Calculated properties

Task: estimate the r2SCAN+rVV10 result for the band of the Si-O stretch of OH bonded to Si (the higher in wavenumber of 2 such; one mode per cell) at the reacting site after the step O-Ru(C5H5)(CO)2* + H2O → O-Ru(OH)(CO)2* + CpH (earlier: RuCpEt(CO)2 binds at O-H and loses Et as C2H6) on α-cristobalite SiO2(101) with 4.9 single silanols per nm² (1.6 nm² cell) (remark: the product may have lower forms).
Answer: mean length of the bonds involved in the stretch 1.612 Å and interatomic force constant along the bond axis, from the Cartesian Hessian 27.8 eV/Å²

Q: What does rev-vdW-DF2 give for the band of the antisymmetric N-H stretch of NH2 bonded to Si (the higher in wavenumber of 2 such; one mode per cell) at the reacting site before the step N-H* + HfCl4 → N-HfCl3* + HCl on a-Si<sub>3</sub>N<sub>4</sub> with NH<sub>2</sub> and NH surface densities of 4.3 and 4.3 nm⁻² (1.2 nm² cell) (remark: one small patch, and a learned potential made the glass)?
A: The mean length of the bonds involved in the stretch is 1.020 Å.

Q: What does rev-vdW-DF2 give for the band of the antisymmetric C-H stretch of CH3 bonded to C (2 modes per cell) at the reacting site before the step Et* → CH2=CH2* + H* (earlier: Et is adsorbed alone) on clean Ru(0001) (1.0 nm² cell)?
A: The mean length of the bonds involved in the stretch is 1.102 Å.

Q: What does DFT (PBEsol) give for the band of the Hf-N stretch of N bonded to two C and Hf (mixed with the rock of CH3 bonded to C; 2 modes per cell) at the reacting site after the step Si-H* + Hf(NEtMe)4 → Si-Hf(NEtMe)3* + HNEtMe on Si(111), with one H on each top Si atom (1.2 nm² cell) (remark: the product may have lower forms)?
A: The mean length of the bonds involved in the stretch is 2.007 Å.

Task: estimate the r2SCAN+rVV10 result for the band of the O-H stretch of hydrogen-bonded OH bonded to Si (2 modes per cell) at the reacting site after the step O-H* + MoO2Cl2 → O-MoO2Cl* + HCl on Si<sub>0.5</sub>Ge<sub>0.5</sub>(100) with OH bonded to each dimer's Si and H bonded to its Ge, alternating from side to side along the dimer row (1.2 nm² cell) (remark: one random arrangement of the alloy; the product may have lower forms).
Answer: mean length of the bonds involved in the stretch 0.968 Å, interatomic force constant along the bond axis, from the Cartesian Hessian 47.1 eV/Å² and hydrogen-to-oxygen distance in the hydrogen bond 2.12 Å

Task: estimate the DFT (PBEsol) result for the band of the Hf-Cl stretch of Cl bonded to Hf (the higher in wavenumber of 2 such; one mode per cell) at the reacting site before the step O-H* + O-HfCl3* → (O)2HfCl2* + HCl (earlier: HfCl4 binds at O-H and loses Cl as HCl) on amorphous InGaZnO4 with 6.9 OH per nm² (1.2 nm² cell) (remark: one small patch, and a learned potential made the glass).
Answer: mean length of the bonds involved in the stretch 2.317 Å

Q: What does DFT (PBEsol) give for the band of the Si-H stretch of SiH bonded to three Ir (one mode per cell) at the reacting site after the step SiH2Cl* → SiH2* + Cl* (earlier: SiH2Cl2 dissociates at its bond to Cl) on clean Ir(111) (1.0 nm² cell) (remark: one H had left the Si atom beforehand, which the equation doesn't show; the product may have lower forms)?
A: The mean length of the bonds involved in the stretch is 1.498 Å.

Q: What does DFT (PBEsol) give for the band of the antisymmetric N-H stretch of weakly hydrogen-bonded NH2 bonded to two Hf (2 modes per cell) at the reacting site after the step N-H* + HfCl4 → N-HfCl3* + HCl on aminated monoclinic HfO<sub>2</sub>(001) with 3.8 bridging NH<sub>2</sub> and 3.8 bridging OH per nm² (1.1 nm² cell) (remark: the product may have lower forms)?
A: The mean length of the bonds involved in the stretch is 1.027 Å.

Q: What does rev-vdW-DF2 give for the band of the C-H stretch of CH bonded to two C and Co (the higher in wavenumber of 2 such; 3 modes per cell) at the reacting site after the step CoCp(CO)2 → Co(C5H5)(CO)* + CO* on clean Mo(110) (1.1 nm² cell) (remark: the product may have lower forms)?
A: The mean length of the bonds involved in the stretch is 1.089 Å.

Task: estimate the DFT (PBEsol) result for the band of the antisymmetric Hf-N stretch of N bonded to two C and Hf (mixed with the N-C stretch of CH2 bonded to C and N; rock of CH3 bonded to N; one mode per cell) at the reacting site after the step O-H* + Hf(NEtMe)4 → O-Hf(NEtMe)3* + HNEtMe on Ge(100)-(2×1) with coadsorbed OH and H (one pair per dimer, all OH along one edge of the dimer row) (1.3 nm² cell) (remark: the product may have lower forms).
Answer: mean length of the bonds involved in the stretch 2.052 Å

Q: What does DFT (PBEsol) give for the band of the Al-O stretch of OH bonded to two Al (mixed with the bend of OH bonded to two Al; 2 modes per cell) at the reacting site before the step O-H* + O-Hf(OH)3* → (O)2Hf(OH)2* + H2O (earlier: HfCl4 binds at O-H and loses Cl as HCl, then H2O replaces the grafted group's Cl with OH, releasing HCl (three times)) on hydroxylated α-Al2O3(0001), with 15.3 bridging OH per nm² (1.4 nm² cell)?
A: The mean length of the bonds involved in the stretch is 1.815 Å.